First-principles data

compound; case; theory; mean bond length of O [Å]
P42/nmc-phase ZrO2 whose cation sites are 6.25% Sr and whose O sites are 3.12% vacant, the vacancies compensating the dopant; in-plane lattice fixed to the polar phase's (111) plane at +2% biaxial strain, most stable orientation of this phase, one Zr30Sr2O62 special quasirandom structure; r²SCAN+rVV10; 2.155